| Compound | Symmetry | Method | Result |
|---|---|---|---|
| orthorhombic Mn₂MgSr₃O₇ | Pmm2 | r2SCAN+U | PDOS(EF) of strontium 4d orbitals per eV per atom of Sr 0.005; PDOS(EF) of manganese 3d orbitals per eV per atom of Mn 0.16; PDOS(EF) of oxygen 2p orbitals per eV per atom of O 0.042 |
| monoclinic Ga₂Cu₃Ca₂ | C2/m | r2SCAN | hyperbolic window width 0.00 eV; average interband ε₂ between 800 and 2500 nm 42 |